{"compound": "otherwise H-terminated Si(001)-(2×1)", "system": "reaction Cl* + H* → HCl(g) (recombinative desorption; both atoms leave one Si atom) with both atoms from the first of two neighbouring top atoms that aren't dimerised (SiH-Cl and SiH-H), surface supercell of 2.36 nm²", "method": "transition-state theory on RPBE//r2SCAN+rVV10", "remark": "r2SCAN+rVV10 missed its lab check on barriers", "base-10 logarithm of the barrier-crossing rate constant in s⁻¹ at 400 °C": -3.0, "base-10 logarithm of the barrier-crossing rate constant in s⁻¹ at 600 °C": 0.9, "base-10 logarithm of the barrier-crossing rate constant in s⁻¹ at 800 °C": 3.3, "base-10 logarithm of the barrier-crossing rate constant in s⁻¹ at 1000 °C": 5.0}
{"compound": "hydroxylated (101) surface of α-cristobalite SiO2, 4.9 OH nm⁻², all single silanols", "system": "reaction O-SiH(NMe2)2* → O-SiH(NMeCH2)* + HNMe2 (hydrogen transfer between ligands; following O-H* + SiH(NMe2)3 → O-SiH(NMe2)2* + HNMe2; the grafted Si is bonded to one O of the surface), surface supercell of 1.63 nm²", "method": "transition-state theory on r2SCAN+rVV10", "remark": "not checked against measurements; a lower path may exist", "base-10 logarithm of the barrier-crossing rate constant in s⁻¹ at 100 °C": -21.1, "base-10 logarithm of the barrier-crossing rate constant in s⁻¹ at 200 °C": -14.0, "base-10 logarithm of the barrier-crossing rate constant in s⁻¹ at 300 °C": -9.3, "base-10 logarithm of the barrier-crossing rate constant in s⁻¹ at 400 °C": -6.1}